one adsorbed Ta atom on an Cu(100) substrate / r2SCAN+rVV10 (remark: this method missed its lab check on metal adatoms; functionals disagree on its spin) / atomic adsorption energy with respect to the isolated atom (negative means binding) -4.597 eV
single Mo adatom on the Ru(0001) surface whose outermost layer is one-quarter Ta / DFT-PBEsol (remark: the same calculation in r2SCAN+rVV10 missed its lab check on metal adatoms; the added element's arrangement is assumed) / atomic adsorption energy with respect to the isolated atom (negative means binding) -6.558 eV
isolated W adatom on the clean p(2×2) buckled-dimer Si(100) surface / DFT-PBEsol (remark: the same calculation in r2SCAN+rVV10 missed its lab check on metal adatoms; it lies within the top layers, so is no ordinary adatom) / atomic adsorption energy with respect to the isolated atom (negative means binding) -6.911 eV
single Mo adatom on 1.5% biaxially tensile-strained W(110) / DFT-PBEsol (remark: the same calculation in r2SCAN+rVV10 missed its lab check on metal adatoms) / atomic adsorption energy with respect to the isolated atom (negative means binding) -6.393 eV
one adsorbed Ag atom on an Mo(110) substrate / DFT-PBEsol (remark: the same calculation in r2SCAN+rVV10 missed its lab check on metal adatoms) / atomic adsorption energy with respect to the isolated atom (negative means binding) -3.031 eV
single Cu atom adsorbed on a pseudomorphic W bilayer on Ta(110) / r2SCAN+rVV10 (remark: this method missed its lab check on metal adatoms; the added element's arrangement is assumed) / atomic adsorption energy with respect to the isolated atom (negative means binding) -3.884 eV
a single C adatom on bare TiN(100) / RPBE (remark: not checked against measurements) / atomic adsorption energy with respect to the isolated atom (negative means binding) -5.094 eV
one adsorbed Hf atom on an Co(0001) substrate / RPBE (remark: the same calculation in r2SCAN+rVV10 missed its lab check on metal adatoms) / atomic adsorption energy with respect to the isolated atom (negative means binding) -5.609 eV
one Pt adatom on pseudomorphic 2 ML Pt/Ir(111) / RPBE (remark: the same calculation in r2SCAN+rVV10 missed its lab check on metal adatoms; the added element's arrangement is assumed) / atomic adsorption energy with respect to the isolated atom (negative means binding) -3.533 eV
isolated F adatom on clean, distorted cubic TaN(100) / rev-vdW-DF2 (remark: not checked against measurements; a soft, vacancy-free slab, unlike the real crystal) / atomic adsorption energy with respect to the isolated atom (negative means binding) -5.912 eV
a single Gd adatom on Ag(111) / RPBE (remark: the same calculation in r2SCAN+rVV10 missed its lab check on metal adatoms) / atomic adsorption energy with respect to the isolated atom (negative means binding) -2.234 eV